First-principles data

r2SCAN meta-GGA run on amorphous In-Zn oxide (In:Zn = 2:1), Zn atom (bonded to 4 O; 3.48 Å from the defect) at interstitial H (charge -1; as H on metal; nearest metals In at 1.8 Å, In at 1.9 Å, Zn at 2.6 Å, In at 3.2 Å and Zn at 3.5 Å) (remark: such values missed their lab check; a learned potential made the glass; usually not the lowest form at this charge) finished: QCC C_Q for Zn-67 = -13.0 MHz, electric field gradient asymmetry parameter = 0.22
RPBE on rescaled r²SCAN geometries run on MoSi2 (I4/mmm), free-standing 2.94 nm thick (110) film, 13 atomic layers, with 5.6 N atoms/nm² adsorbed in an ordered layer on the top face, 300 K, current along [1-1-1] (remark: not checked against measurements) finished: Sharvin conductance per width GSh/W at a Fermi-level offset of -0.2 eV = 5.77 G₀/nm, Sharvin conductance per width GSh/W at a Fermi-level offset of -0.1 eV = 5.64 G₀/nm, Sharvin conductance per width GSh/W at a Fermi-level offset of +0.1 eV = 7.93 G₀/nm, Sharvin conductance per width GSh/W at a Fermi-level offset of +0.2 eV = 8.15 G₀/nm
r²SCAN+rVV10 run on a single W adatom on Al(111) with Cu in a quarter of its top layer (remark: the adatom is metastable, as it's lower once it enters or rearranges the surface; the added element's arrangement is assumed) finished: adatom–surface-atom exchange energy = -3.277 eV
HSE06 hybrid DFT run on 2H-MoS2 (P63/mmc), interstitial H, net spin 1 μB at charge 0 and 0 μB at charge -1 (remark: such energies were too low in their lab check) finished: E_opt (vertical), electron photoionization to the conduction band from charge -1 = 0.28 eV, Eem for hole capture at q = -1 (vertical, if radiative) = 1.05 eV, vertical photoionization energy for hole emission from charge state 0 = 1.29 eV